First-principles data

formula, case, theory, remark, result
amorphous InGaZnO_x (In/Ga/Zn molar ratio 4/1/1), "O atom (bonded to 3 In; 3.45 Å from the defect) at interstitial H (charge -1; as a hydroxyl; nearest metals In at 2.6 Å, In at 2.7 Å, In at 2.8 Å, Zn at 3.2 Å and In at 3.2 Å)", HSE06 on r2SCAN geometries, "such values missed their lab check; a learned potential made the glass; it may ionize in a larger cell; metals trap two of the electrons, and in HSE06 such forms are almost never as stable as charge +1", quadrupole coupling C_Q of ¹⁷O 5.28 MHz
the reaction Al(C2H5)3* → Al(C2H5)2* + C2H5* on Al/Co-terminated CoAl(110) precovered with 4.4 C2H5 per nm², 0.91 nm² cell, RPBE//rev-vdW-DF2, "an adsorbed state may be short-lived; it may split as it lands; the layer rearranges into a higher form than its reference, and a lower one may exist; getting through the layer probably has a higher barrier; the reactant is unbound in this method, so this means little", activation barrier from the adsorbed reactant 1.89 eV